Computed values

3-atom Ag cluster on the Mo(110) surface, putative global minimum, unreacted with the surface / r2SCAN+rVV10 (remark: this method missed its lab check) / binding energy per atom against isolated adatoms (positive if bound): 0.11 eV / energy to detach one atom as an isolated adatom: 0.21 eV / energy per atom relative to the bulk metal: -0.01 eV / binding energy per atom against free atoms (positive if bound): 3.18 eV
one chromium atom on an unsupported GaSe monolayer with one selenium vacancy on the upper side, adsorption from the upper side, relaxed / r2SCAN+rVV10 / Bader charge of Cr: 0.67 e / Hirshfeld moment of Cr: 4.03 μB / net spin moment: 4 μB / shortest Cr-Ga distance: 2.50 Å / shortest Cr-Se distance: 2.69 Å
amorphous InGaZnO4 quenched at 3 K/ps, In atom (bonded to 6 O at 2.13 to 2.42 Å), non-defective cell, melt-quench realization 7 / r2SCAN with semicore states (remark: such values missed their lab check, which had only other elements; a learned potential made the glass) / quadrupole coupling C_Q of ¹¹⁵In: 207 MHz
non-crystalline Si3N4 with 4.3 surface NH2 and 4.3 surface NH per square nanometer, Mo(CO)6 adsorbed on a full inhibitor layer of HCOOH (bound by HCOOH + NH2* → CHO2* + NH3; 4.3 per nm²), in-plane cell area 1.16 nm² / optB88-vdW//r2SCAN+rVV10 (remark: not checked against measurements; one patch of a glass that a learned potential made; the slab has a lower form) / molecular adsorption energy (negative if bound): -0.71 eV
bcc Mo(110) / 7 atomic planes of N-terminated WC-type TaN(0001) / bcc Mo(110) junction, ordered bottom → top, 15:14:15 lateral supercell, strained ≤0.9%, close-packed directions in parallel / PBEsol + Landauer transport (remark: the same calculation in r2SCAN missed its lab check on sharp joins of pure metals; an idealized interface) / specific resistance: 17.2 fΩ m² / mean electron reflection probability: 95.4 % / Landauer conductance per area: 0.05543 ×10¹⁵ S/m²
hydroxylated α-cristobalite SiO2(101) with 4.9 single silanols per nm², etch step (*CH2)(*O)2SiF + H(g) → (*O)2SiF• + *CH3 (H• breaking the Si-C back bond, from the C side; CH2 in place of one of the site's O neighbours), 1.63 nm² slab cell / transition-state theory on RPBE//r2SCAN+rVV10 (remark: r2SCAN+rVV10 missed its lab check on barriers; semilocal DFT tends to lower or remove radicals' barriers) / log10 of the rate of crossing the barrier in s⁻¹ (from the gas at 1 Torr, per free site, 25 °C): -17.6 / log10 of the rate of crossing the barrier in s⁻¹ (from the gas at 1 Torr, per free site, 250 °C): -7.9 / log10 of the rate of crossing the barrier in s⁻¹ (from the gas at 1 Torr, per free site, 600 °C): -2.7
layered hexagonal (held flat) Ga0.75Sc0.25N with B on 4.17% of the cation sites, stress-free, one quasi-random Ga34Sc12B2N48 cell / HSE06 on r2SCAN+rVV10 geometries (remark: not checked against measurements) / energy relative to the wurtzite phase: 257.1 meV per formula unit
amorphous WO3 surface bearing 4.1 OH groups per square nanometer, a model of the native oxide on W metal, RuO4 adsorbed, in-plane cell area 1.46 nm² / transition-state theory on rev-vdW-DF2//r2SCAN+rVV10 (remark: not checked against measurements; one patch of a glass that a learned potential made) / Arrhenius activation energy of molecular desorption (250 °C): 0.38 eV / log10 of the rate constant of molecular desorption in s⁻¹ (150 °C): 11.1 / log10 of the rate constant of molecular desorption in s⁻¹ (250 °C): 12.0 / log10 of the rate constant of molecular desorption in s⁻¹ (350 °C): 12.6 / log10 of the rate constant of molecular desorption in s⁻¹ (450 °C): 13.0
AlClI on Al/Ni-terminated NiAl(110) / optB88-vdW//rev-vdW-DF2 (remark: the same calculation in rev-vdW-DF2 missed its lab check; some starts fell apart, so it may be short-lived) / formation energy (against Al(s), HCl(g), HI(g) and H2(g)): -3.60 eV
AlHCl + F⁺ + 2e⁻ channel in the electron ionization of gas-phase AlHFCl / CCSD(T)//ωB97X-D3(BJ) (remark: not checked against measurements) / thermochemical threshold energy at 0 K: 24.11 eV
e + PHF → F + PH+ + 2e (dissociative ionization, gas phase) / PBE0-D3(BJ)//ωB97X-D3(BJ) (remark: not checked against measurements) / thermochemical threshold energy at 0 K: 14.86 eV
a-In-Ga-O (cation ratio In:Ga = 1:1), O atom (bonded to 1 In and 2 Ga at 1.84 to 2.11 Å), non-defective cell, melt-quench realization 1 / r2SCAN (remark: such values missed their lab check; a learned potential made the glass) / quadrupole coupling C_Q of ¹⁷O: 5.22 MHz / field-gradient asymmetry η: 0.40
the reaction CH3NH2* → CH3* + NH2* on Si-terminated PtSi(011) (axes b < a < c) / rev-vdW-DF2 (remark: this method missed its lab check) / activation barrier from the adsorbed reactant: 1.69 eV / energy of the transition state relative to the gas-phase reactant: 0.19 eV
tetragonal TiBaO3 (No. 99), tetragonal perovskite structure, in shear on (010) along [001], other stresses relaxed / r2SCAN (remark: in r2SCAN the structure is unstable, or nearly so, even before it's strained) / strain normal to the plane (at 12.2% shear strain): 8.5 % / strain normal to the plane (at 14% shear strain): 10.8 % / strain normal to the plane (at 14.8% shear strain): 12.2 % / strain normal to the plane (at 15.8% shear strain): 14.0 % / strain normal to the plane (at 17.5% shear strain): 18.5 %
otherwise Br-covered Si(001)-2×1, reaction SiH2Cl2(g) → SiHCl2* + H* (dissociative adsorption) at the two atoms of one dimer (bare Si and bare Si), 2.36 nm² cell / HSE06-D3(BJ)//r2SCAN+rVV10 with a CCSD(T) cluster correction (remark: not checked against measurements) / adsorption energy before reaction (negative if bound): -0.70 eV / reaction energy (from the separated reactants to the product): -2.25 eV
OH-terminated m-HfO2(-111) (terminal OH: 2.3 nm⁻², bridging OH: 2.3 nm⁻²), C atom (in C8H20HfN2; bonded to 3 H and C; one of 4 alike) of the adsorbed product of the step O-H* + O-Hf(NEt2)3* → (O)2Hf(NEt2)2* + HNEt2 (earlier: Hf(NEt2)4 binds at O-H and loses NEt2 as HNEt2), surface concentration Γ = 0.76 nm⁻² / r2SCAN+rVV10 (remark: the product may have lower forms) / bond length C-H: 1.09 Å / bond length C-C: 1.52 Å / height above the adsorbate-free surface's top heavy atom: 4.3 Å
SiFI2(ads) on TiSi2(021) (C49 structure, Si termination, a < c < b) / optB88-vdW//rev-vdW-DF2 (remark: the same calculation in rev-vdW-DF2 missed its lab check; some starts fell apart, so it may be short-lived) / formation energy (against HF(g), SiH4(g), HI(g) and H2(g)): -3.65 eV
3C-SiC, Si self-interstitial (Si_{i}), 3C polytype, charge +1, spin 1/2, about Cs symmetry, nucleus: Si with 3 C at 1.77 to 1.98 Å and 4 Si at 2.14 to 2.39 Å, part of the defect, 2.14 Å from the atom with the most spin / DD-PBE0 on HSE06 geometries (remark: this charge is never the stable one; the state is in doubt; the isotropic part lacks core polarization) / isotropic ²⁹Si hyperfine coupling a: -19.5 MHz / axial ²⁹Si hyperfine coupling b (A∥ = a + 2b): -3.88 MHz
Heusler Cu2HfAl (Fm-3m), r2SCAN structure / LAK + Boltzmann transport with a constant mean free path (remark: the same calculation in r2SCAN missed its lab check) / ordinary weak-field Hall coefficient at 295 K (negative if electron-like): -2.17 ×10⁻¹⁰ m³/C
pseudomorphic Os/Nb(110), 3 atomic layers thick / r2SCAN+rVV10 / work function: 5.05 eV / shortest distance from the first layer to substrate Nb: 2.68 Å / Bader charge per atom of the first layer: -0.51 e / magnitude of the top layer's Hirshfeld spin moment per atom: 0.47 μB / top layer's d-band centre relative to the Fermi level: -1.51 eV
SF6 adsorbed on amorphous Al2O3 with 7.2 OH per nm², coverage 0.90 per nm², intact / r2SCAN+rVV10 (remark: one small patch, and a learned potential made the glass; the surface is metastable, as it has a lower form; a bond of the surface opens) / deformation energy of the surface: -0.01 eV / deformation energy of the adsorbate: 0.01 eV / interaction energy of the deformed adsorbate and surface: -0.42 eV / nonlocal dispersion term of the adsorption energy: -0.27 eV
bare TiN(100), MoO2Cl2 adsorbed on a full inhibitor layer of trimethoxy(phenyl)silane (bound by SiPh(OMe)3 → SiC8H11O2* + CH3O*; 1.1 per nm²), less one molecule per cell,, 1.78 nm² cell / r2SCAN+rVV10 / shortest distance from the molecule's Mo to an inhibitor's O: 2.09 Å / shortest distance from the molecule's O to the surface's Ti: 1.92 Å / height of the precursor's Mo above the undisturbed layer's top heavy atom: -1.0 Å / net Bader charge of the adsorbed molecule: -1.23 e
Au adatom on a free-standing 1T-HfS2 monolayer with a nearest-neighbour S divacancy across the layer, one vacancy in the top and one in the bottom face / rev-vdW-DF2 on r2SCAN+rVV10 geometries (remark: not checked against measurements; leaving the opening costs more) / barrier to pass through the sheet from where it lands: 1.42 eV
hydroxylated (-111) surface of monoclinic ZrO2, bearing 4.5 bridging OH groups per square nanometre, reaction O-H* + Zr(NEtMe)4 → O-Zr(NEtMe)3* + HNEtMe (first ligand exchange), in-plane supercell area 1.33 nm² / HSE06-D3(BJ)//r2SCAN+rVV10 (remark: r2SCAN+rVV10 missed its lab check on barriers) / overall barrier (largest rise from any state to a later one, desorption included): 0.62 eV
the reaction CH3CH2I* → CH2CH2I* + H* on Ru(0001) precovered with 5.9 CH3 per nm², 1.02 nm² cell / harmonic transition-state theory on rev-vdW-DF2 (remark: this method missed its lab check on clean surfaces' barriers; any barrier to entering the layer is left out; the saddle is mainly another motion than the bond's breaking; further bonds break past the saddle) / log10 of the reaction probability per collision from the gas (300 °C, if the layer doesn't block it): 0.0
amorphous In-Ga-Zn oxide (In:Ga:Zn = 2:1:3), Zn atom (neighbours O at 1.92, 1.98, 2.01 and 2.04 Å; H at 1.70 Å; nearest metal Ga at 3.03 Å; 1.7 Å from the defect) at interstitial H (charge 0; as H on metal; nearest metals Zn at 1.7 Å, In at 2.0 Å, Zn at 2.8 Å, Zn at 2.9 Å and Zn at 3.0 Å) / LAK on r2SCAN geometries (remark: a learned potential made the glass; the structure isn't a minimum in HSE06; this form is never the stable one in HSE06) / net s spin on the atom (in its PAW sphere): -0.014 electrons / net p spin on the atom (in its PAW sphere): -0.009 electrons / net d spin on the atom (in its PAW sphere): 0.090 electrons
gaseous SbMe2(NHMe)⁻, doublet, anion of: dimethyl(methylamido)antimony / ωB97X-D3(BJ) (remark: the ion is at best metastable) / highest Hirshfeld spin population on one methyl ligand: 0.14 / Hirshfeld spin population on the methylamido ligand: 0.24
zincblende BP, O substituting for P (O_{P}) / HSE06 (remark: this method missed its lab check on levels) / zero phonon line (electron capture at charge +1): 1.20 eV / relaxation energy (electron capture at charge +1): 0.14 eV / mean phonon energy (electron capture at charge +1): 68 meV / lower bound on the Huang Rhys factor (electron capture at charge +1): 2.1 / classical barrier to nonradiative capture (electron capture at charge +1): 1.96 eV / emission peak if radiative (electron capture at charge +1): 1.06 eV
amorphous In-Ga-Zn-O (In:Ga:Zn = 1:2:1), In atom (neighbours O at 2.10, 2.14, 2.16 and 2.17 Å; nearest metal Ga at 2.98 Å; 1.85 Å from the defect) at an O vacancy (charge +1; the missing O was bonded to 1 In and 2 Ga; nearest metals Ga at 1.7 Å, In at 1.8 Å, Ga at 2.8 Å, Zn at 3.3 Å and Ga at 3.4 Å) / LAK on r2SCAN geometries (remark: not checked against measurements; a learned potential made the glass; the isotropic part lacks core polarization; this form is never the stable one in HSE06) / isotropic ¹¹⁵In hyperfine coupling: 2148 MHz / principal ¹¹⁵In hyperfine value (smallest in size): 2080 MHz / principal ¹¹⁵In hyperfine value (middle in size): 2083 MHz / principal ¹¹⁵In hyperfine value (largest in size): 2280 MHz
CH3CH(CH3)NCHCHNC(CH2)CH3 on Ni-terminated delta-Ni2Si(100) (axes b < a < c) / detailed balance with unit sticking on r2SCAN+rVV10//rev-vdW-DF2 (remark: the same calculation in rev-vdW-DF2 missed its lab check on binding energies) / log10 of the desorption rate constant in s⁻¹ (200 °C): -16.2 / log10 of the desorption rate constant in s⁻¹ (300 °C): -9.6 / log10 of the desorption rate constant in s⁻¹ (400 °C): -5.1
non-crystalline Ga2O3, H atom (neighbours Ga at 1.66 Å (which has 2 O), Ga at 1.86 Å (4 O); nearest O at 2.31 and 2.52 Å) at an O vacancy holding one H (charge -1; as H on metal; the missing O was bonded to 4 Ga; nearest metals Ga at 1.9 Å, Ga at 2.1 Å, Ga at 2.2 Å, Ga at 2.3 Å and Ga at 3.2 Å) / LAK on r2SCAN geometries (remark: such values missed their lab check, which had only other elements; a learned potential made the glass; metals trap two of the electrons, and in HSE06 such forms are almost never as stable as charge +1) / quadrupole coupling C_Q of ²H: 0.059 MHz / field-gradient asymmetry η: 0.56
Ru–Ru pair (neutral atoms, isolated), spin treatment: unrestricted, state: lowest found / scalar-relativistic MP2 (remark: less sure, as one determinant describes the pair poorly; unlike r2SCAN's) / net number of unpaired spins (1.3 Å apart): 2 / net number of unpaired spins (1.4 Å apart): 2